{"compound": "Cu2LaSb4Y", "space_group": "P4mm", "system": "uniaxially strained by +1.2% along [100]", "method": "DFT (LDA)", "DOS within ~0.2 eV of EF [states/eV per atom]": 0.314, "energy difference ΔE with respect to the unstrained lattice [meV/atom]": 1.016, "uniaxial stress σ (positive in tension) [GPa]": 1.011}
{"compound": "AgAuCu2Sn4", "space_group": "P3m1", "system": "with the lattice vectors of CoAuCu2Sn4", "method": "DFT (LDA)", "DOS within ~0.2 eV of EF [states/eV per atom]": 0.344}